We ran PBE+D3(BJ) on Si incorporated on the Ga sublattice (site 4 of 4) in Ga₄TeSe₃ (P3m1, trigonal) (6.25% Si) and found that its unit cell dimension a is 3.865 Å, its unit cell dimension c is 15.98 Å, its mean dopant-site bond length (CN = 4) is 2.400 Å and its atomic volume change ΔΩ/Ω_0 is -0.366 %.
When the (11-20) surface of ScVC₂ (R-3m, rhombohedral) (6.1 Å film) is calculated with WC, the workfunction is 3.20 eV.
We ran PBEsol on a neutral O-site vacancy in spinel MgRh₂O₄ (Fd-3m, cubic) (28-atom cell) and found that its computed width of the largest electronic gap close to E_F is 0.717 eV and its computed energy of the lowest unoccupied state relative to the highest occupied state is 0.717 eV.
When HfZrTiMoSi₈ (P2, monoclinic) is calculated with r²SCAN, the computed electronic band gap is 0.00 eV.
We ran PBEsol on O3-LiMoO₂ and found that its formation enthalpy is -1.95 eV/atom.
We ran r²SCAN on a slab cut parallel to the (110) plane of SiS₂ (about 10 Å thick, with Te for the outermost S) and found that its computed electronic band gap is 1.88 eV.
When the (101) surface of BaSrCl4 (P4/mmm) (8.2 Å film) is calculated with PBEsol, the valence band maximum below the vacuum level is 7.07 eV.
We ran r²SCAN on Sn₂GeSTe₂ (P3m1, trigonal) (remark: doubtful: it includes the strain energy of another functional's geometry) and found that its formation enthalpy is -0.20 eV/atom.
We ran LDA on FeW3Co2Ni2 (Cmm2) (remark: doubtful: it includes the strain energy of another functional's geometry) and found that its mixing energy relative to W₂CoNi and Fe₂CoNi in the Pmmm structure is -8.999 meV/atom.
When the (11-20) surface of Hg3S2Te (P3m1) (8.8 Å film) is calculated with PBEsol, the valence band maximum below the vacuum level is 5.30 eV.
We ran SevenNet-l3i5 (machine-learned potential) on the (010) surface of Pb₂ZrTiO₆ (Amm2, orthorhombic) (12.0 Å film) and found that its specific surface energy is 0.62 J/m².
We ran PBE on the (100) surface of WGeSi (I4mm, tetragonal) (8.1 Å film) (remark: doubtful: it includes the strain energy of another functional's geometry) and found that its specific surface energy is 2.25 J/m².
We ran PBE+D3(BJ) on a neutral S-site vacancy (site 3 of 4) in W₃MoS₈ (Pmm2, orthorhombic) (24-atom cell, from the pure elements) and found that its formation enthalpy is 3.44 eV.
We ran HSE06@PBE on O incorporated on the F sublattice (10-fold site) in NaYF₄ (R-3m, rhombohedral) (25% O) and found that its computed width of the largest electronic gap close to E_F is 4.967 eV, its computed energy of the lowest unoccupied state relative to the highest occupied state is 2.920 eV, its net spin magnetization integrated over the cell is 1 Bohr magnetons and its largest atomic spin magnetic moment is 0.472 Bohr magnetons.
When the (110) surface of Ca₃BN₃ (P4/mmm, tetragonal) (10.0 Å film) is calculated with PBE, the valence band maximum below the vacuum level is 2.33 eV.
We ran rSCAN on Na incorporated on the Ca sublattice in CaGe₂ (P-3m1, trigonal) (1 in 9) (remark: doubtful: it includes the strain energy of another functional's geometry) and found that its energy of substitution is 0.82 eV.
When a slab cut parallel to the (110) plane of NiFe (about 9 Å thick ({100} on the underlying cubic axes), with Mn for the outermost Fe) is calculated with PW91 (remark: doubtful), the spin polarization near E_F is -53.77 %.
When Zr8CN7 (P-1) is calculated with r²SCAN, the DOS near E_F (about ±0.4 eV) is 0.299 states/eV per atom.
We ran PET-OMat-S+D3(BJ) (machine-learned potential) on Pb incorporated on the In sublattice (site 2 of 5) in In₅AlAs₆ (P1, triclinic) (1 in 20) and found that its energy of substitution is 0.97 eV.
When the (11-20) surface of InAlSb₂ (R3m, rhombohedral) (11.2 Å film) is calculated with HSE06@PBE, the conduction band minimum below the vacuum level is 3.91 eV.
We ran PBE on a slab cut parallel to the (110) plane of CuZn (about 8 Å thick, with Ni for the outermost Cu) and found that its DOS near E_F (about ±0.2 eV) is 0.499 states/eV per atom.
When Zn incorporated on the Au sublattice (site 2 of 2) in Au₃Cu₃Sn₂ (Amm2, orthorhombic) (16.7% Zn) is calculated with PBEsol, the unit cell dimension a is 4.216 Å, the b lattice parameter is 6.116 Å, the unit cell dimension c is 10.25 Å, the mean dopant-site bond length (CN = 12) is 2.850 Å and the atomic volume change ΔΩ/Ω_0 is -0.042 %.
When the (11-20) surface of PbCdSeTe (R3m, rhombohedral) (4.3 Å film) is calculated with r²SCAN, the specific surface energy is 0.17 J/m².
When the (001) surface of α-cristobalite GeO₂ (P4₁2₁2, tetragonal) (12.6 Å film) is calculated with PBEsol, the valence band maximum below the vacuum level is 8.07 eV.